Computed values

alpha-quartz SiO2 in P3221, Al on Si's site next to interstitial Na, charge 0, C1 symmetry; RPBE at r2SCAN's lattice; mean distance from Al to 4 O neighbours (for the defect's Al) 1.751 Å